Computed values

| Crystal | Symmetry | System | Functional | Remark | Result |
|---|---|---|---|---|---|
| LaZn2GaGe | Imm2, no. 44 | - | HSE12s+SOC | - | density of states within about 0.2 eV of the Fermi level 0.223 states/eV per atom |
| AgCuZn2 | I-4m2, no. 119 | - | PBEsol | - | density of states within about 0.2 eV of the Fermi level 0.231 states/eV per atom; mean Fermi velocity 12.16 10⁵ m/s; shear modulus (Hill average) 27.31 GPa; Young's modulus (Hill average) 76.29 GPa; elastic constant C11 141.9 GPa; elastic constant C12 138.8 GPa |
| ScCu4Cd | F-43m, no. 216 | +2.4% biaxial strain parallel to (110) | LDA | - | density of states within about 0.2 eV of the Fermi level 0.496 states/eV per atom; energy relative to the unstrained cell 12.12 meV/atom; mean in-plane stress, positive in tension 5.621 GPa |
| gamma-FeSi2 | - | +2.4% biaxial strain parallel to (001) | WC | - | density of states within about 0.2 eV of the Fermi level 0.866 states/eV per atom; mean Fermi velocity 4.042 10⁵ m/s; energy relative to the unstrained cell 5.450 meV/atom; mean in-plane stress, positive in tension 3.509 GPa |
| AlLaZnIn2 | I-4m2, no. 119 | cell parameters taken from MgLaZnIn2 | PBEsol | - | density of states within about 0.2 eV of the Fermi level 0.477 states/eV per atom; Drude plasma energy (mean over directions) 3.762 eV; Drude plasma energy (in the basal plane) 3.675 eV; Drude plasma energy (along c) 3.929 eV; resistivity times mean free path, ρλ (mean over directions) 19.70 10⁻¹⁶ Ω m²; resistivity times mean free path, ρλ (in the basal plane) 21.51 10⁻¹⁶ Ω m² |
| FePt2Sb | I4/mmm, no. 139 | - | HSE06 | doubtful: it relaxed to a cell whose proportions differ from the given one's by over 8% | density of states within about 0.2 eV of the Fermi level 0.462 states/eV per atom; spin polarisation near the Fermi level -47.36 %; largest spin moment on one atom 3.540 μB |
| GaGeBi | R-3m, no. 166 | - | HSE06 | - | density of states within about 0.2 eV of the Fermi level 0.094 states/eV per atom |
| Sc2Si3 | Fdd2 | - | TM | - | density of states within about 0.2 eV of the Fermi level 0.373 states/eV per atom |